Simulation summary

Calculations on TaNbC2 (Pm) with r²SCAN yield a mean density of states in a window of roughly ±0.4 eV centred on EF of 0.418 states/eV per atom. With HSE06@PBE, we obtain for Cs2AgSbBr6 double perovskite (Fm-3m) (-2% biaxial strain in the (001) plane) a computed energy gap of 1.44 eV. When unstrained Cs2AgSbBr6 (double perovskite, Fm-3m) is measured, the band gap is 1.64 eV (indirect). With PBE, we obtain for GaBO3 (gallium borate) (R-3c, No. 167) (at the lattice parameters of InBO3) an elastic modulus C11 of 44.85 GPa, an elastic modulus C12 of 174.8 GPa, an elastic modulus C13 of -11.66 GPa, an elastic modulus C33 of 121.2 GPa and an elastic modulus C44 of 1.42 GPa. With PBEsol, we obtain for Ti2SnSiO8 (Pmmm) a mass density of 4.989 g cm⁻³, an average nearest-neighbor distance of 1.902 angstrom, a cell length a of 2.935 angstrom, a unit-cell parameter b of 6.453 angstrom, a cell length c of 6.510 angstrom and an average distance from the Ti site to its 6 nearest neighbors of 1.961 angstrom.